Within r2SCAN+rVV10, monoclinic La(OH)3·5H2O in Cm, no. 8 is found to have a calculated band gap of 4.72 eV.
Within DD-r2SCANH with spin-orbit coupling, monoclinic CaCdO6Si2 in C2/c, no. 15 is found to have a calculated band gap of 7.25 eV.
Within HSE06, trigonal KSbTe2Y2 in P-3m1, no. 164 is found to have a calculated band gap of 0.80 eV.
tetragonal BaGeLi2S4 in I-42m, no. 121 was studied in HSE06, where its calculated band gap equals 3.25 eV. In experiments on BaGeLi2S4 (I-42m), the band gap is 3.66 eV (tetragonal).
Within HSE06, tetragonal HgMgSiTe4 in I-4, no. 82 is found to have a calculated band gap of 1.46 eV.
Within r2SCAN, Li6MgZrO6 in R3 is found to have a calculated band gap of 5.61 eV.
monoclinic NSr in C2/m, no. 12 was studied in PBEsol, where its calculated band gap equals 0.00 eV.
Within PBE, K3YV2O8 in P-3m1 is found to have a calculated band gap of 3.34 eV.